[r2SCAN+rVV10] trigonal Bi₂Cs₃Br₉: elongation of the equilibrium crystal shape = 1, flatness of the Wulff construction = 1.31, dominant facet family's share of the equilibrium crystal shape (ECS) area = 46 %, average surface energy of the equilibrium crystal shape = 0.17 J/m², formation energy of a 5 nm nanoparticle = -1.369 eV atom⁻¹, equilibrium crystal shape (ECS) sphericity Ψ = 0.88
[r2SCAN+rVV10] Co2PdNb4Se12 in C2/m: elongation of the equilibrium crystal shape = 1.46, flatness of the Wulff construction = 3.17, dominant facet family's share of the equilibrium crystal shape (ECS) area = 58 %, average surface energy of the equilibrium crystal shape = 0.39 J/m², formation energy of a 5 nm nanoparticle = -0.702 eV atom⁻¹, equilibrium crystal shape (ECS) sphericity Ψ = 0.68
[r2SCAN] cubic barium strontium molybdenum oxide BaSrMo₂O₆ in Fm3̄m: elongation of the equilibrium crystal shape = 1, flatness of the Wulff construction = 1, average surface energy of the equilibrium crystal shape = 1.407 J/m², formation energy of a 5 nm nanoparticle = -2.494 eV atom⁻¹, equilibrium crystal shape (ECS) sphericity Ψ = 0.98
[r2SCAN] tetragonal intermetallic Hf₃Al₂ in P4₂/mnm: elongation of the equilibrium crystal shape = 1, flatness of the Wulff construction = 1.02, dominant facet family's share of the equilibrium crystal shape (ECS) area = 26 %, average surface energy of the equilibrium crystal shape = 1.99 J/m², formation energy of a 5 nm nanoparticle = -0.081 eV atom⁻¹, equilibrium crystal shape (ECS) sphericity Ψ = 0.98